[HSE06] SrYAu₂Ga₂ (P3̄m1, no. 164): density of states N(E) averaged over approximately E_F ± 0.2 eV = 0.410 states/eV per atom
[HSE06] Pd3AgCu2 (P-3m1): density of states N(E) averaged over approximately E_F ± 0.2 eV = 0.318 states/eV per atom
[r2SCAN+SOC] Zr₄PdAg (Cmmm, no. 65): density of states N(E) averaged over approximately E_F ± 0.2 eV = 0.494 states/eV per atom
[GAM] MgHf₃N₄ (Pm3̄m, no. 221), sheared by +3.6% between the [001] and [110] axes: density of states N(E) averaged over approximately E_F ± 0.2 eV = 0.156 states/eV per atom, strain-induced change in total energy = 7.178 meV/atom, σ_shear = 5.621 GPa
[r2SCAN+SOC] V₅RhZn₂ (P4̄m2, no. 115): density of states N(E) averaged over approximately E_F ± 0.2 eV = 1.120 states/eV per atom
[TASK] BaCuSiGe₂ (I4mm, no. 107): density of states N(E) averaged over approximately E_F ± 0.2 eV = 0.165 states/eV per atom
[HSE06] B2 MnPd (remark: not the ground state): density of states N(E) averaged over approximately E_F ± 0.2 eV = 0.391 states/eV per atom, spin polarisation near the Fermi level = -27.88 %, maximum local spin moment = 4.497 Bohr magnetons [experiment: MnPd (CuAuI type, P4/mmm): ordered moment = 4.4 μB (for Mn, 298 K, neutron diffraction)]
[HISS] WRh₃ (P6₃/mmc, no. 194) (remark: doubtful): density of states N(E) averaged over approximately E_F ± 0.2 eV = 0.449 states/eV per atom
[rVV10] PtTe (R3̄m, no. 166): density of states N(E) averaged over approximately E_F ± 0.2 eV = 0.514 states/eV per atom, avg. Fermi velocity v_F = 7.334 10⁵ m/s
[r²SCAN] TiPdNiGa (F4̄3m, no. 216): density of states N(E) averaged over approximately E_F ± 0.2 eV = 0.788 states/eV per atom, avg. Fermi velocity v_F = 3.020 10⁵ m/s, ħω_p (directional average) = 3.938 eV, (ρλ)_avg over directions = 10.44 10⁻¹⁶ Ω m²
[vdW-DF-C09] Cu₂Al (Cmmm, no. 65): density of states N(E) averaged over approximately E_F ± 0.2 eV = 0.240 states/eV per atom
[HSE06] La₂AuSi₃ (P6̄m2, no. 187): density of states N(E) averaged over approximately E_F ± 0.2 eV = 0.441 states/eV per atom
[HSE12s] SrMgCu₂Hg₂ (P3̄m1, no. 164): density of states N(E) averaged over approximately E_F ± 0.2 eV = 0.357 states/eV per atom
[HSE06] VAl (Cm): density of states N(E) averaged over approximately E_F ± 0.2 eV = 0.498 states/eV per atom
[HSE06] In4AuSb5 (I-4): density of states N(E) averaged over approximately E_F ± 0.2 eV = 0.279 states/eV per atom
[WC] CaAg₂Ge₂ (I4/mmm, no. 139), lattice fixed to that of CaNi₂Ge₂: density of states N(E) averaged over approximately E_F ± 0.2 eV = 0.238 states/eV per atom